According to LAK, SnCa$_2$SrO (space group P4/mmm, tetragonal) has a volume of 24.7 A^3/atom.
At the HSE06 level, Al$_3$Rh$_2$Nb (space group P4/mmm, tetragonal) (biaxial ε$_∥$ = +1%, (001) plane) shows a volume of 14.4 A^3/atom.
At the HSE06 level, ZnPd$_3$ (space group Pm$\bar{3}$m, cubic) shows a volume of 14.7 A^3/atom.
According to PBEsol+SOC, Mg5SeTe4 (space group I-4m2) (-3% biaxial strain in the (001) plane) has a volume of 31.2 A^3/atom.